Simulation summary

BaU2S5 (I4/mcm) / r²SCAN / calculated Eg (direct): 0.39 eV
ZnFe₅Sc₂B₂ (No. 127) / r2SCAN + spin-orbit coupling / orbital moment of Sc for c-axis magnetisation: -0.009 μ_B / orbital moment of B for c-axis magnetisation: -0.001 μ_B / orbital magnetic moment of scandium with spins along the a axis: -0.012 μ_B / orbital magnetic moment of boron with spins along the a axis: -0.003 μ_B
ReLa₇Cl₁₂ (No. 148) / r2SCAN+rVV10 / electron DOS mass mde: 6.8 m0 / Nc at room temperature: 4.4e+20 per cm³ / ΔE to next CB (same spin): 0.04 eV / hole eff. mass: 3.8 m0 / mh* (DOS): 5.1 m0 / NV (300 K): 2.9e+20 per cm³
matlockite-type BiOI / HSE06 + spin-orbit coupling / intrinsic Seebeck coefficient at 900 K with DOS scattering: -1042 μV K⁻¹
Mg₂BaSb₂ (No. 164), Hᵢ center / DD-RSH-CAM / trap level Et − Ev (+1/-1): 0.55 eV / trap depth Ec − Et (+1/-1): 0.91 eV
HfMg₂O₄ (No. 12), Hf_Mg center / r2SCAN with HSE06 band edges (remark: further charges may be stable) / trap level Et − Ev (+2/+1): 4.29 eV / trap depth Ec − Et (+2/+1): 1.19 eV
Pt₃IrSr₂Si₄ (No. 115) / r²SCAN / absolute value of eQV_zz/h at the iridium nucleus: 116 MHz / highest Ir NQR frequency: 57.9 MHz
Hf2Co3Al (P63/mmc) / r²SCAN / universal anisotropy: 1.5